MgPd2Ga in Cmcm, orthorhombic by r2SCAN → palladium 4d density of states at the Fermi energy per eV per palladium atom 0.24, gallium 4s density of states at the Fermi energy per eV per gallium atom 0.091, gallium 4p density of states at the Fermi energy per eV per gallium atom 0.48
ScMg2Pd2Ga in Pmc21, orthorhombic by r2SCAN → scandium 3d density of states at the Fermi energy per eV per scandium atom 0.82, palladium 4d density of states at the Fermi energy per eV per palladium atom 0.14, gallium 4s density of states at the Fermi energy per eV per gallium atom 0.061, gallium 4p density of states at the Fermi energy per eV per gallium atom 0.60
ordered ScHf0.5Zr0.5 in R3m, rhombohedral by r2SCAN → scandium 3d density of states at the Fermi energy per eV per scandium atom 0.94, hafnium 5d density of states at the Fermi energy per eV per hafnium atom 1.12, zirconium 4d density of states at the Fermi energy per eV per zirconium atom 1.13
W2Mo5Cr in P2/m, monoclinic by r2SCAN → tungsten 5d density of states at the Fermi energy per eV per tungsten atom 0.29, molybdenum 4d density of states at the Fermi energy per eV per molybdenum atom 0.35, chromium 3d density of states at the Fermi energy per eV per chromium atom 0.60
NbFeB4 in P6/mmm by r2SCAN → niobium 4d density of states at the Fermi energy per eV per niobium atom 0.35, iron 3d density of states at the Fermi energy per eV per iron atom 0.86, boron 2p density of states at the Fermi energy per eV per boron atom 0.10
HfVSi in Pnma, orthorhombic by r2SCAN → hafnium 5d density of states at the Fermi energy per eV per hafnium atom 0.51, vanadium 3d density of states at the Fermi energy per eV per vanadium atom 1.03, silicon 3p density of states at the Fermi energy per eV per silicon atom 0.11
La2MgRh2 in P4/mbm, tetragonal by r2SCAN → lanthanum 5d density of states at the Fermi energy per eV per lanthanum atom 0.28, lanthanum 4f density of states at the Fermi energy per eV per lanthanum atom 0.032, rhodium 4d density of states at the Fermi energy per eV per rhodium atom 0.17
SrPt2B in P6222, hexagonal by r2SCAN → strontium 4d density of states at the Fermi energy per eV per strontium atom 0.40, platinum 5d density of states at the Fermi energy per eV per platinum atom 0.29, boron 2p density of states at the Fermi energy per eV per boron atom 0.51
Ca3Ir4In7 in C2/m, monoclinic by r2SCAN → calcium 3d density of states at the Fermi energy per eV per calcium atom 0.25, iridium 5d density of states at the Fermi energy per eV per iridium atom 0.54, indium 5s density of states at the Fermi energy per eV per indium atom 0.051, indium 5p density of states at the Fermi energy per eV per indium atom 0.35
Hf4InN in P2/m, monoclinic by r2SCAN → hafnium 5d density of states at the Fermi energy per eV per hafnium atom 0.51, indium 5s density of states at the Fermi energy per eV per indium atom 0.010, indium 5p density of states at the Fermi energy per eV per indium atom 0.20, nitrogen 2p density of states at the Fermi energy per eV per nitrogen atom 0.056
TiFeRhIn in F-43m by r2SCAN → titanium 3d density of states at the Fermi energy per eV per titanium atom 0.45, iron 3d density of states at the Fermi energy per eV per iron atom 1.33, rhodium 4d density of states at the Fermi energy per eV per rhodium atom 0.35, indium 5s density of states at the Fermi energy per eV per indium atom 0.018, indium 5p density of states at the Fermi energy per eV per indium atom 0.15
ScSe (scandium monoselenide) in P63/mmc, hexagonal by r2SCAN → scandium 3d density of states at the Fermi energy per eV per scandium atom 1.02, selenium 4p density of states at the Fermi energy per eV per selenium atom 0.036